Simulation summary

rutile TiO2 with 3 B for Ti and 1 interstitial B in 12 formula units (lowest arrangement found, stress-free, space group P1, the ideal rutile cell's axes a ≤ b, single domain at 0 K and fixed strain) was studied in LDA (remark: the same calculation in r2SCAN+rVV10 missed its lab check; the rutile cell is partly reconstructed; the rutile cell can't hold a distortion that may lower it; the cell is polar, so this may be a frozen ferroelectric's response; undoped rutile TiO2 comes out much too soft), where its effective dielectric constant along the a axis over a ±1 MV/cm field range equals 52.1, its field-induced polarization along a at 1 MV/cm (stiffer sense) equals 4.35 μC/cm², its energy storage density at 1 MV/cm along the a axis, in the stiffer sense equals 2.15 J/cm³, its electric-field-induced polarisation at 1 MV/cm along the softer of the ±a directions equals 4.71 μC/cm² and its volumetric energy density on charging to 1 MV cm⁻¹ in the dielectrically softer sense along a equals 2.37 J/cm³.